Simulation summary

compound  system  theory  remark  m*_opt (holes) [m₀]  bare plasma frequency ω_p [eV]
c-BN:Be (F-43m) with Be_B on 1.56% of B sites, 1.3×10²¹ cm⁻³  periodic array of neutral dopants, at the undoped r2SCAN lattice, no spin-orbit coupling  HSE06 on r²SCAN geometries  this method missed its lab check  0.726  1.59